WSe2 (tungsten selenide) (P6_3/mmc), polytype 2H, shear plane (0001), shear direction [1-100], other σij = 0 / optB88-vdW (remark: the same calculation in r2SCAN+rVV10 missed its lab check) / ideal shear strength (first peak of the true stress): 0.42 GPa
TiSi2 (titanium silicide) (Cmcm), C49 phase (a < c < b setting), shear on the (010) plane in the [100] direction, remaining stress components relaxed to zero / DFT (PBEsol) (remark: the same calculation in r2SCAN missed its lab check; in r2SCAN an instability sets in before the peak) / ideal shear strength (first peak of the true stress): 17.3 GPa
BAs (F-43m), in shear on (001) along [110], other stresses relaxed / RPBE (remark: the same calculation in r2SCAN missed its lab check) / ideal shear strength (first peak of the true stress): 25.8 GPa
VN (vanadium nitride) (Fm-3m), (110)[1-10] shear loading, all other σij = 0 / DFT (PBEsol) (remark: the same calculation in r2SCAN missed its lab check; in r2SCAN the structure is unstable, or nearly so, even before it's strained; earlier instabilities weren't tested) / ideal shear strength (first peak of the true stress): 30.9 GPa
CdSe (cadmium selenide) (F-43m), (111)[1-10] shear loading, all other σij = 0 / RPBE (remark: the same calculation in r2SCAN missed its lab check) / ideal shear strength (first peak of the true stress): 2.51 GPa
WC (tungsten carbide) (P-6m2), WC-type, (0001)[1-100] shear under a constant hydrostatic pressure of 4 GPa, other stress components relaxed, stress and strain relative to the hydrostatic state / RPBE (remark: not checked against measurements) / ideal shear strength (first peak of the true stress): 34.4 GPa / engineering shear strain at the peak stress: 15.6 %
CuI (F-43m), in shear on (111) along [1-10], other stresses relaxed / HSE06 on r2SCAN geometries (remark: the same calculation in r2SCAN missed its lab check; another distortion may set in much earlier) / ideal shear strength (estimated at r2SCAN's peak strain): 2.54 GPa
LiF (lithium fluoride) (Fm-3m), (111)[11-2] shear loading, all other σij = 0 / RPBE (remark: the same calculation in r2SCAN missed its lab check; in r2SCAN an instability sets in before the peak) / ideal shear strength (first peak of the true stress): 6.62 GPa
ZnS (zinc sulfide) (P6_3mc), B4 structure, fully relaxed (pure) shear in the (0001)[1-100] system / RPBE (remark: the same calculation in r2SCAN missed its lab check) / ideal shear strength (first peak of the true stress): 5.50 GPa
CdTe (cadmium telluride) (F-43m), (110)[1-10] shear loading, all other σij = 0 / HSE06 on r2SCAN geometries (remark: the same calculation in r2SCAN missed its lab check; a rough estimate, from a coarse k-mesh; in r2SCAN an instability sets in before the peak) / ideal shear strength (estimated at r2SCAN's peak strain): 3.63 GPa
NbN (niobium nitride) (Fm-3m), (111)[1-10] shear loading, all other σij = 0 / DFT (r2SCAN) (remark: this method missed its lab check; in r2SCAN the structure is unstable, or nearly so, even before it's strained; earlier instabilities weren't tested) / ideal shear strength (first peak of the true stress): 12.1 GPa / ratio of the ideal strength to the shear modulus: 0.090
V2AlC (vanadium aluminum carbide) (P6_3/mmc), MAX phase, shear on the (0001) plane in the [1-100] direction, all other stress components relaxed / RPBE (remark: the same calculation in r2SCAN missed its lab check) / ideal shear strength (first peak of the true stress): 12.5 GPa
C (P6_3/mmc), layered graphitic form, fully relaxed shear deformation on the (10-10)[-12-10] slip system / r2SCAN+rVV10 (remark: this method missed its lab check; in r2SCAN+rVV10 an instability sets in before the peak) / ideal shear strength (first peak of the true stress): 113.5 GPa / ratio of the ideal strength to the shear modulus: 0.247
CdS (cadmium sulfide) (P6_3mc), B4 structure, fully relaxed (pure) shear in the (10-10)[-12-10] system / RPBE (remark: the same calculation in r2SCAN missed its lab check) / ideal shear strength (first peak of the true stress): 3.11 GPa
ZrO2 (Pca21), polar orthorhombic structure, axes b < c < a, in shear on (110) along [001], other stresses relaxed / DFT (PBEsol) (remark: the same calculation in r2SCAN missed its lab check; the functionals may not fail in the same way; the crystal gives way abruptly) / ideal shear strength (first peak of the true stress): 6.07 GPa
CaO (calcium oxide) (Fm-3m), (110)[1-10] shear loading, all other σij = 0 / HSE06 on r2SCAN geometries (remark: the same calculation in r2SCAN missed its lab check; in r2SCAN an instability sets in before the peak) / ideal shear strength (estimated at r2SCAN's peak strain): 11.4 GPa
InP (indium phosphide) (F-43m), periodically ordered alloy containing 1 N_P per 8 P lattice sites, F-43m In8P7N cell, zero net charge, (111)[11-2] shear deformation with all other strains free to relax / HSE06 on r2SCAN geometries (remark: not checked against measurements; earlier instabilities weren't tested) / ideal shear strength (estimated at r2SCAN's peak strain): 4.68 GPa
ZrS2 (P-3m1), 1T polytype, in shear on (0001) along [1-100], other stresses relaxed / optB88-vdW (remark: the same calculation in r2SCAN+rVV10 missed its lab check; the indices depend on the axes' setting, which may be turned 180° about c from the usual one) / ideal shear strength (first peak of the true stress): 0.45 GPa
RhSi (rhodium silicide) (P2_13), B20 structure, relaxed shear on (001) along [110] / RPBE (remark: the same calculation in r2SCAN missed its lab check) / ideal shear strength (first peak of the true stress): 13.2 GPa
ZnO (zinc oxide) (P6_3mc), WZ phase, relaxed shear along [1-100] on (0001), constant P = −2 GPa, τ and γ referenced to the hydrostatic state / DFT (PBEsol) (remark: not checked against measurements) / ideal shear strength (first peak of the true stress): 8.44 GPa / engineering shear strain at the peak stress: 33.3 %
BN (P63mc), wurtzite structure, in shear on (0001) along [2-1-10], other stresses relaxed / DFT (r2SCAN) (remark: this method missed its lab check) / ideal shear strength (first peak of the true stress): 73.6 GPa / ratio of the ideal strength to the shear modulus: 0.210
PtAl2 intermetallic (Fm-3m), fluorite, sheared on the (001) plane in the [110] direction, all other stresses relaxed to zero / DFT (r2SCAN) (remark: this method missed its lab check; in r2SCAN an instability sets in before the peak) / ideal shear strength (first peak of the true stress): 17.1 GPa / ratio of the ideal strength to the shear modulus: 0.340